First-principles data

Compound; Case; Functional; Remark; ⁶⁷Zn quadrupolar coupling constant C_Q [MHz]; Electric field gradient asymmetry parameter
amorphous phase of InGaZnO4 (270 K/ps quench); "Zn atom (neighbours O at 1.95, 2.01 and 2.08 Å; H at 1.64 Å; nearest metal Zn at 3.01 Å; 1.64 Å from the defect) at interstitial H (charge -1; as H on metal; nearest metals Zn at 1.6 Å, Zn at 1.8 Å, In at 2.7 Å, Zn at 3.2 Å and Zn at 3.6 Å)"; r2SCAN; "such values missed their lab check; a learned potential made the glass; the structure isn't a minimum in HSE06; usually not the lowest form at this charge"; -21.9; 0.79